We ran DFT (r2SCAN) on intermetallic Sc4Mg3Pd in P4/mmm and found that its interband part of Im ε(ω) at a photon energy of 0.5 eV is 62, its interband part of Im ε(ω) at a photon energy of 0.75 eV is 34, its interband part of Im ε(ω) at a photon energy of 1 eV is 21, its interband part of Im ε(ω) at a photon energy of 1.25 eV is 18, its interband part of Im ε(ω) at a photon energy of 1.5 eV is 18 and its interband part of Im ε(ω) at a photon energy of 2 eV is 13.
When Ti4InC2Te in P-6m2 is calculated with DFT (r2SCAN), the interband part of Im ε(ω) at a photon energy of 3 eV is 13 and the interband part of Im ε(ω) at a photon energy of 5 eV is 13.
We ran DFT (r2SCAN) on intermetallic YNi4Ag in F-43m and found that its interband part of Im ε(ω) at a photon energy of 3 eV is 9.2 and its interband part of Im ε(ω) at a photon energy of 5 eV is 6.5.
We ran DFT (r2SCAN) on intermetallic Nb2RuAu in P4/mmm and found that its interband part of Im ε(ω) at a photon energy of 0.5 eV is 77, its interband part of Im ε(ω) at a photon energy of 0.75 eV is 56, its interband part of Im ε(ω) at a photon energy of 1 eV is 29, its interband part of Im ε(ω) at a photon energy of 1.25 eV is 33, its interband part of Im ε(ω) at a photon energy of 1.5 eV is 34 and its interband part of Im ε(ω) at a photon energy of 2 eV is 32.
We ran DFT (r2SCAN) on the zirconium copper silicide Zr3Cu4Si2 in P-62m and found that its interband part of Im ε(ω) at a photon energy of 3 eV is 14 and its interband part of Im ε(ω) at a photon energy of 5 eV is 10.
We ran DFT (r2SCAN) on intermetallic MgPt2 in Cmcm and found that its interband part of Im ε(ω) at a photon energy of 0.5 eV is 87, its interband part of Im ε(ω) at a photon energy of 0.75 eV is 45, its interband part of Im ε(ω) at a photon energy of 1 eV is 38, its interband part of Im ε(ω) at a photon energy of 1.25 eV is 32, its interband part of Im ε(ω) at a photon energy of 1.5 eV is 30 and its interband part of Im ε(ω) at a photon energy of 2 eV is 25.
We ran DFT (r2SCAN) on Ba2Mo3As3 in P-6m2 and found that its interband part of Im ε(ω) at a photon energy of 3 eV is 17 and its interband part of Im ε(ω) at a photon energy of 5 eV is 12.
When intermetallic WCoRuIr in Pmmm is calculated with DFT (r2SCAN), the interband part of Im ε(ω) at a photon energy of 0.5 eV is 67, the interband part of Im ε(ω) at a photon energy of 0.75 eV is 56, the interband part of Im ε(ω) at a photon energy of 1 eV is 59, the interband part of Im ε(ω) at a photon energy of 1.25 eV is 64, the interband part of Im ε(ω) at a photon energy of 1.5 eV is 64 and the interband part of Im ε(ω) at a photon energy of 2 eV is 53.
When the samarium nickel arsenide SmNiAs in P-6m2 is calculated with DFT (r2SCAN), the interband part of Im ε(ω) at a photon energy of 0.5 eV is 23, the interband part of Im ε(ω) at a photon energy of 0.75 eV is 3.5, the interband part of Im ε(ω) at a photon energy of 1 eV is 17, the interband part of Im ε(ω) at a photon energy of 1.25 eV is 20, the interband part of Im ε(ω) at a photon energy of 1.5 eV is 21 and the interband part of Im ε(ω) at a photon energy of 2 eV is 10.
We ran DFT (r2SCAN) on intermetallic Sc6IrSn2 in P-62m and found that its interband part of Im ε(ω) at a photon energy of 0.5 eV is 51, its interband part of Im ε(ω) at a photon energy of 0.75 eV is 36, its interband part of Im ε(ω) at a photon energy of 1 eV is 30, its interband part of Im ε(ω) at a photon energy of 1.25 eV is 22, its interband part of Im ε(ω) at a photon energy of 1.5 eV is 16 and its interband part of Im ε(ω) at a photon energy of 2 eV is 11.
When intermetallic Sr2CaAg2Al7 in R-3m is calculated with DFT (r2SCAN), the interband part of Im ε(ω) at a photon energy of 0.5 eV is 75, the interband part of Im ε(ω) at a photon energy of 0.75 eV is 41, the interband part of Im ε(ω) at a photon energy of 1 eV is 30, the interband part of Im ε(ω) at a photon energy of 1.25 eV is 22, the interband part of Im ε(ω) at a photon energy of 1.5 eV is 22 and the interband part of Im ε(ω) at a photon energy of 2 eV is 19.
When Ni3Si in P63/mmc is calculated with DFT (r2SCAN), the interband part of Im ε(ω) at a photon energy of 3 eV is 8.5 and the interband part of Im ε(ω) at a photon energy of 5 eV is 8.0.